## Ce4ZrO10 (R-3m, rhombohedral)
BSE on r2SCAN results
linear dichroism of the O K edge: 1.11 Mb
depth of the O K edge's first peak under the conduction band by the Bethe-Salpeter equation: 0.6 eV